Simulation summary

formula, space group, case, functional, remark, result
Pd1 S6 Ta2, C2/m, "2D sheet, 2L", r2SCAN, -, density of states within about 0.2 eV of the Fermi level 0.102 states/eV per atom
N2 V1 W1, P-3m1, "(10-10) face, 4.9 Å thick layer", PBE, -, density of states within about 0.2 eV of the Fermi level 0.622 states/eV per atom
Heusler MnNi₂Ge, -, "(110) face, 4.0 Å thick layer", PBEsol, -, density of states within about 0.2 eV of the Fermi level 0.680 states/eV per atom; spin polarisation near the Fermi level -8.00 %; largest spin moment on one atom 3.704 μB
ordered W₀.₅Mo₀.₅, P2₁/m, "(001) face, 5.2 Å thick layer", LDA, -, density of states within about 0.2 eV of the Fermi level 1.084 states/eV per atom
C1 N2 Ti3, P2₁/m, "(100) face, 15.7 Å thick layer", PBE, -, density of states within about 0.2 eV of the Fermi level 0.419 states/eV per atom
Mo4 Ta1, Fmmm, -, LDA, -, density of states within about 0.2 eV of the Fermi level 0.551 states/eV per atom
C1b MnPtSb, -, "(110) face, 6.6 Å thick layer", PBE, doubtful, density of states within about 0.2 eV of the Fermi level 0.347 states/eV per atom; spin polarisation near the Fermi level 39.65 %
CsCl-type nickel monoaluminide, -, "(110) face, 8.1 Å thick layer", RPBE, -, density of states within about 0.2 eV of the Fermi level 0.493 states/eV per atom
dhcp copper, -, "(0001) face, 6.3 Å thick layer", PBE+D3, doubtful, density of states within about 0.2 eV of the Fermi level 0.362 states/eV per atom
ordered W₀.₂₅Mo₀.₇₅, P4/mmm, "(110) face, 4.5 Å thick layer", PBE, -, density of states within about 0.2 eV of the Fermi level 0.948 states/eV per atom
HfZrN2, P4/mmm, "(110) surface, 9.1 Å film", LDA (VWN), -, density of states within about 0.2 eV of the Fermi level 0.417 states/eV per atom
Co1 Pd1, R-3m, "(11-20) face, 5.3 Å thick layer", PBEsol, -, density of states within about 0.2 eV of the Fermi level 1.229 states/eV per atom; largest spin moment on one atom 2.067 μB
dhcp aluminium, P6₃/mmc, "(0001) face, 16.5 Å thick layer", LDA, -, density of states within about 0.2 eV of the Fermi level 0.421 states/eV per atom
Pt3 S2 Se4, C2/m, -, rev-vdW-DF2, -, density of states within about 0.2 eV of the Fermi level 0.163 states/eV per atom
orthorhombic palladium diselenide, -, "(100) face, 6.3 Å thick layer", PBE, -, density of states within about 0.2 eV of the Fermi level 0.250 states/eV per atom
hafnium monosilicide, P6₃/mmc, -, PBE, -, density of states within about 0.2 eV of the Fermi level 0.329 states/eV per atom
hexagonal close-packed metallic lead, -, "(0001) face, 17.5 Å thick layer", LDA, -, density of states within about 0.2 eV of the Fermi level 0.494 states/eV per atom
Hf1 S4 V1, P2/m, -, LDA, -, density of states within about 0.2 eV of the Fermi level 0.597 states/eV per atom; spin polarisation near the Fermi level 46.73 %; largest spin moment on one atom 0.666 μB
sulphur, Cmmm, "(001) face, 12.9 Å thick layer", PBE, -, density of states within about 0.2 eV of the Fermi level 0.469 states/eV per atom
ruthenium monoaluminide, P2₁3, "(001) face, 4.8 Å thick layer", LDA, -, density of states within about 0.2 eV of the Fermi level 1.261 states/eV per atom
1T-titanium(IV) telluride, -, "2D sheet, 4L", PBEsol+D3(BJ)-ATM, -, density of states within about 0.2 eV of the Fermi level 0.494 states/eV per atom
ZrGa2-type TiAl₂, -, "(100) face, 3.9 Å thick layer", r²SCAN+D3(BJ)-ATM, -, density of states within about 0.2 eV of the Fermi level 0.673 states/eV per atom
zirconium mononitride, -, "(10-10)-cut slab, approx. thickness 8 Å, Ta instead of the outermost Zr", PBEsol, doubtful, density of states within about 0.2 eV of the Fermi level 0.332 states/eV per atom
chromium tetraboride, Immm, -, PBEsol, -, density of states within about 0.2 eV of the Fermi level 0.100 states/eV per atom